crystal, symmetry, system, experiment, theory, result
Tl2Sr2CaCu2O8, I4/mmm, -, -, r2SCAN meta-GGA, calculated energy band gap 0.00 eV
rhombohedral Ag2Se, "R-3, no. 148", -, Ag2Se (P212121): band gap = 0.07 eV (approximate), HSE06 hybrid DFT, calculated minimum direct energy gap 1.14 eV
tetragonal CrNaRb2F5, "P4/mmm, no. 123", -, -, HSE06 hybrid DFT, calculated minimum direct energy gap 4.09 eV; density 3.53 g/cm^3
monoclinic Al3TlTe5, "P2_1, no. 4", -, -, r2SCAN meta-GGA, atomic volume 34.8 A^3/atom
orthorhombic HgSe, "Pnma, no. 62", -, HgSe (F-43m): band gap = 0.0 eV (zero-gap material), r²SCAN+D4, calculated energy band gap 1.30 eV
tetragonal Ru5Nb3B2, "P4/mbm, no. 127", -, -, r2SCAN meta-GGA, formation energy from the elements -0.52 eV atom⁻¹
monoclinic CuZnO3H3Cl, "P2_1/m, no. 11", -, -, r²SCAN+rVV10, atomic volume 10.9 A^3/atom
cubic PdMg7, "Im-3m, no. 229", -, -, r2SCAN meta-GGA, density 2.87 g/cm^3; formation energy ΔEcp relative to the most competing phases 85 meV atom⁻¹; crystal binding energy relative to isolated atoms 2.14 eV atom⁻¹; N(EF) 0.27 per eV per atom
monoclinic LaPS, "P2_1/m, no. 11", -, -, HSE06 hybrid DFT, calculated energy band gap 0.74 eV
orthorhombic SnPt2Sc2, "Immm, no. 71", -, -, r2SCAN meta-GGA, density 10.24 g/cm^3; formation energy ΔEcp relative to the most competing phases 133 meV atom⁻¹; crystal binding energy relative to isolated atoms 5.59 eV atom⁻¹; N(EF) 0.51 per eV per atom
Sr2FeInO5, Ima2, -, -, r2SCAN meta-GGA, density 5.34 g/cm^3; formation energy ΔEcp relative to the most competing phases 28 meV atom⁻¹; crystal binding energy relative to isolated atoms 5.15 eV atom⁻¹
monoclinic NiFeO5As, "C2/c, no. 15", -, -, PBE+U, altermagnetic (AM) stabilisation energy ΔE = min(E_non-AM) − min(EAM) 7.4 meV per magnetic atom; average AM spin splitting 0.084 eV; max. AM spin splitting 0.42 eV
orthorhombic ScNiO3, "Cmcm, no. 63", -, -, r²SCAN+U, largest site-resolved magnetic moment 1.08 μ_B; saturation magnetization 0.00 T; magnitude of the spin polarization at the Fermi level 0.0 %; E(lowest non-FM order) − E(FM) -38 meV per magnetic atom
hexagonal In6Au4Rb, "P-6m2, no. 187", -, -, GGA-PBE, net magnetic moment μ 0.00 μB per atom
InOBr, Pmmn, -, -, optB86b-vdW, formation energy from the elements -1.33 eV atom⁻¹
cubic Be4CoB, "F-43m, no. 216", -, -, r2SCAN meta-GGA, atomic volume 7.3 A^3/atom
orthorhombic Fe2BaN2, "Ibam, no. 72", -, -, r2SCAN meta-GGA, largest site-resolved magnetic moment 2.54 μ_B; saturation magnetization 0.00 T; E(lowest non-FM order) − E(FM) -626 meV per magnetic atom
Sc5Ir13Pt2, P4/mmm, -, -, r2SCAN meta-GGA, shear modulus 126 GPa; Young's modulus E 324 GPa
monoclinic SnAgLiF6, "Pc, no. 7", -, -, r2SCAN meta-GGA, atomic volume 13.5 A^3/atom
tetragonal NbSrLiO4, "I-4, no. 82", -, -, GGA-PBE, formation energy from the elements -2.71 eV atom⁻¹
Y2WO6, P21, -, Y2WO6 (P21/m): density = 6630 kg/m³, GGA-PBE, density 6.22 g/cm^3; formation energy ΔEcp relative to the most competing phases 15 meV atom⁻¹; crystal binding energy relative to isolated atoms 6.98 eV atom⁻¹
orthorhombic TiLi2N2, "Pmma, no. 51", -, -, r2SCAN meta-GGA, calculated minimum direct energy gap 2.21 eV
rhombohedral EuCO3, "R3m, no. 160", -, -, the free ion's multiplets, effective magnetic moment of the free f ion at 300 K 7.9 μ_B
rhombohedral ZnCdMg4N4, "R-3m, no. 166", -, -, r2SCAN meta-GGA, formation energy from the elements -0.56 eV atom⁻¹
trigonal Nb3SBr7, "P3m1, no. 156", -, -, HSE06 hybrid DFT, calculated minimum direct energy gap 1.60 eV
LiCrTcO4, Cmc21, -, -, r²SCAN+U, net magnetic moment μ 0.00 μB per atom
tetragonal NiAg2Ba2O2Se2, "I4/mmm, no. 139", transition: Néel, -, r²SCAN fit to orders, Weiss temperature θ from a fit to spin-configuration energies -420 K; magnon band width W_mag (fit to spin configurations) 118 meV; magnon speed from a fit to the energies of magnetic configurations 46.8 km/s
LiBeAs, P63/mmc, -, -, r²SCAN+rVV10, net magnetic moment μ 0.00 μB per atom
BaAgTeCl, P4/nmm, -, -, r²SCAN+rVV10, formation energy from the elements -1.71 eV atom⁻¹
orthorhombic NpO3, "Pnma, no. 62", -, -, r2SCAN meta-GGA, atomic volume 17.1 A^3/atom
SrB2C2, P4/mbm, -, -, r2SCAN meta-GGA, atomic volume 11.9 A^3/atom
monoclinic Cr5CsSe8, "C2/m, no. 12", -, -, r2SCAN meta-GGA, density 5.42 g/cm^3; crystal binding energy relative to isolated atoms 3.71 eV atom⁻¹